{"compound": "Be3Zn2Se2Te3", "space_group": "R3m", "method": "GGA-PBEsol", "hole mass (harmonic mean over directions) [m_e]": 0.320}
{"compound": "tetragonal SnCeO4", "space_group": "P4/nmm", "system": "superlattice period 2 + 2", "method": "LAK", "hole mass (harmonic mean over directions) [m_e]": 1.427}
{"compound": "rhombohedral AgRbF2", "space_group": "R-3m", "method": "DFT-LDA", "remark": "doubtful", "hole mass (harmonic mean over directions) [m_e]": 3.712}
{"compound": "monoclinic Hf2GeSiO8", "space_group": "C2/m", "method": "GGA-PBEsol", "remark": "doubtful: two programs disagree under PBEsol", "hole mass (harmonic mean over directions) [m_e]": 1.765}
{"compound": "Sc4TeSe5", "space_group": "C2", "method": "GGA-PBEsol", "hole mass (harmonic mean over directions) [m_e]": 0.321, "shear modulus (Hill average) [GPa]": 28.16, "Young's modulus (Hill average) [GPa]": 74.10, "highest zone-centre vibration of the computed cell [cm⁻¹]": 290.6, "energy of mixing from Sc2Se3 and Sc2Te3 in the R-3c structure [meV/atom]": 13.83, "Poisson's ratio (Hill average)": 0.316}
{"compound": "tetragonal Pb2MgS2Se", "space_group": "I4/mmm", "method": "DFT-LDA", "hole mass (harmonic mean over directions) [m_e]": 0.415, "median energy of the optical transitions [eV]": 3.231}
{"compound": "orthorhombic Al2S2BrI", "space_group": "Pmm2", "method": "SG4", "remark": "doubtful", "hole mass (harmonic mean over directions) [m_e]": 0.456}
{"compound": "monoclinic AgKB2O4", "space_group": "Cm", "method": "DFT-LDA", "remark": "doubtful", "hole mass (harmonic mean over directions) [m_e]": 3.068}